Computed values

Q: What does PET-OMat-S (machine-learned potential) give for Ta3Mo3C4 (P3m1, No. 156) (ε_biax = +1.6% in the (0001) plane)?
A: The volume is 12.6 Å³ per atom.

Task: estimate the PBE result for Co4Al3Fe (P4/mmm) (+2% biaxial strain in the (100) plane).
Answer: volume 11.9 Å³ per atom

Q: What does PBE give for TiSn2SiO8 (C2/m, No. 12)?
A: The hole mass (harmonic mean over directions) is 1.661 m_e.

Q: What does PBE+U give for Gd3CoPd2Ga3 (P-6)?
A: The net magnetic moment is 2.43 μB per atom.